Calculated properties

[PBEsol] NaBaTa2O6 (space group Cmmm, no. 65), neutral Na-on-Ta antisite, 30-atom simulation cell: density of states within about 0.4 eV of the Fermi level = 0.520 states/eV per atom
[PBEsol] Ta3W5 (space group Im-3m, no. 229), neutral W-on-Ta antisite, 32-atom simulation cell: density of states within about 0.4 eV of the Fermi level = 0.480 states/eV per atom
[r2SCAN] HfZrAsP (space group R3m), neutral P interstitial, 28-atom cell: density of states within about 0.4 eV of the Fermi level = 0.338 states/eV per atom
[PBEsol] Hf3TaNb2C6 (space group C2/m, no. 12): density of states within about 0.4 eV of the Fermi level = 0.293 states/eV per atom, shear modulus (Hill average) = 215.8 GPa, Young's modulus (Hill average) = 518.5 GPa, Poisson's ratio (Hill average) = 0.202, longitudinal speed of sound in a polycrystal = 7.032 km/s, transverse speed of sound in a polycrystal = 4.299 km/s
[PBEsol] HfTe4 (space group C2/c, no. 15), I dopant on a Te site, substituted fraction x = 1/24: density of states within about 0.4 eV of the Fermi level = 0.278 states/eV per atom
[r2SCAN] ordered ReO3-type FeZrF6, neutral vacancy on the F sublattice, 32-atom simulation cell (remark: doubtful: the run may have ended in a false, metastable or unconverged electronic or spin state): density of states within about 0.4 eV of the Fermi level = 0.181 states/eV per atom, spin polarisation near the Fermi level = -99.97 %
[r2SCAN] WMo9Ge4Si2 (space group P1, no. 1), Al dopant on a Si site (next to 10 Mo), substituted fraction x = 1/4: density of states within about 0.4 eV of the Fermi level = 0.576 states/eV per atom
[PBEsol] BaPdRhGe2 (space group I-4m2, no. 119): density of states within about 0.4 eV of the Fermi level = 0.618 states/eV per atom
[r2SCAN] Hf4ZnC2Sb (space group P-6m2, no. 187), Ta dopant on a Hf site (site 1 of 2), substituted fraction x = 1/16: density of states within about 0.4 eV of the Fermi level = 0.440 states/eV per atom
[HSE06] Zr2InS4 (space group P2/m, no. 10), neutral interstitial In, 28-atom simulation cell: density of states within about 0.4 eV of the Fermi level = 0.283 states/eV per atom
[SCAN] La3Rh9B2Ge (space group P-3m1, no. 164), C dopant on a B site, 25% C substitution: density of states within about 0.4 eV of the Fermi level = 0.491 states/eV per atom
[vdW-DF3-opt2] Sc2CoAl3 (space group P63/mmc), Ni substituting for Co, 16.7% Ni: density of states within about 0.4 eV of the Fermi level = 0.774 states/eV per atom
[PBEsol] Sr3Li2AuSn3 (space group R32, no. 155): density of states within about 0.4 eV of the Fermi level = 0.315 states/eV per atom, highest zone-centre vibration of the computed cell = 351.3 cm⁻¹
[HISS] YScGa (space group P4/nmm, no. 129): density of states within about 0.4 eV of the Fermi level = 0.723 states/eV per atom
[r2SCAN] Ir4YBiO12 (space group C2/m): density of states within about 0.4 eV of the Fermi level = 0.479 states/eV per atom, spin polarisation near the Fermi level = -41.42 %, largest spin moment on one atom = 0.613 μB, energy of mixing from Ir2BiO6 and Ir2YO6 in the P-31m structure = 2.102 meV/atom
[HSE06] Hf2ZrRh (space group P4/mmm), neutral Hf-on-Rh antisite, 32-atom cell: density of states within about 0.4 eV of the Fermi level = 0.804 states/eV per atom